Q: What does GFN1-xTB (tight binding) give for ordered W$_{0.75}$Mo$_{0.25}$Se$_{2}$ (space group Imm2, no. 44) ((010) in-plane biaxial strain of -3%) (remark: doubtful)?
A: The mean electron mass is 0.53 electron masses.

Q: What does PBE give for NiCu$_{4}$Al$_{2}$ (space group R3m, no. 160) ((0001) in-plane biaxial strain of +0.75%)?
A: The lattice constant a is 2.703 Å, the lattice constant c is 42.72 Å, the density is 6.762 g/cm³, the mean distance to the nearest neighbour is 2.542 Å, the shortest distance from Ni to its first shell of neighbours is 2.457 Å and the longest distance from Ni to its first shell of neighbours is 2.703 Å.

Q: What does PBEsol give for ordered AlAs$_{0.5}$Sb$_{0.5}$ (space group R3m, no. 160) (ε$_{biax}$ = +2.4% in the (10$\bar{1}$0) plane, all other strains zero)?
A: The energy relative to the unstrained cell is 12.92 meV/atom and the mean in-plane stress, positive in tension is 3.192 GPa.

Task: estimate the GFN1-xTB (tight binding) result for ordered Ge$_{0.125}$Si$_{0.875}$ (space group P$\bar{4}$m2, no. 115).
Answer: elastic constant C33 124.8 GPa, elastic constant C44 54.94 GPa, Poisson's ratio (Hill average) 0.272, Vickers hardness (empirical estimate) 6.755 GPa, longitudinal speed of sound in a polycrystal 7.540 km/s and transverse speed of sound in a polycrystal 4.221 km/s